Simulation summary

Compound; Symmetry; Functional; Incompressibility [GPa]
Mg2PdAl; No. 194; PET-OMat-S (machine-learned potential); 76
ZrGe (zirconium monogermanide); No. 225; r²SCAN; 116
Cu5Ge; No. 65; PBEsol; 156
Ca3Y2ScPt6; No. 5; SevenNet-l3i5 (machine-learned potential); 91
BaMg2CdGa; No. 107; PET-MAD-S 1.6 (machine-learned potential); 34
Sc4GaN5; No. 166; PET-MAD-S 1.6 (machine-learned potential); 212
Ga5AlAs4Sb2; No. 156; PBEsol; 61
CaIn4Sb2; C2/m; PBEsol; 43
Hf2V2CN3; No. 65; PET-OMat-S (machine-learned potential); 242
LiYTe2; No. 141; LDA; 45
Ta5Nb3Pt4; No. 107; PBEsol; 228
Fe2Pd3Ni; C2/m; PET-OMat-S (machine-learned potential); 88
SrLa2AlC; No. 123; PBEsol; 51
W2RuNi; No. 123; PBEsol; 309
PbSnSSe; Cm; PBEsol; 35
LiRh6Si4; P-6m2; PBEsol; 206
Re9CN2; No. 189; PET-OMAD-S (machine-learned potential); 384
Co3PtNi2; No. 156; EAM (force field); 177
GeSi2C2Sn; No. 119; r²SCAN; 130
Mg6CuZn; No. 139; PBEsol; 46
LaIrSn3; I4mm; PBEsol; 89
Al4AsSb3; No. 156; PET-OMat-S (machine-learned potential); 51
As2OSeS; No. 1; HSE06+D3(BJ); 21
BaLaSc2O6; No. 225; SevenNet-l3i5 (machine-learned potential); 144
LaScCS; No. 160; PET-OMat-S (machine-learned potential); 96
YMo2B6; No. 191; MACE-MPA-0 (machine-learned potential); 231
BaHfBi2O8; C2/m; PBEsol; 61
SnHfO3; No. 160; PET-OMAD-S (machine-learned potential); 128
Mg2Pt; No. 15; PET-OMAD-S (machine-learned potential); 87
GaInNAs; No. 31; PBEsol; 94
BaSrWAlO6; F-43m; PBEsol; 184
SrCa3S4; No. 123; PET-OMat-S (machine-learned potential); 55